{"formula": "gaseous RuCl2(CO)2", "case": "name: dicarbonyldichlororuthenium", "xc": "ωB97M-V without VV10//ωB97X-D3(BJ)", "remark": "not checked against measurements", "isotropic static electronic polarizability [Å^3]": 14.2}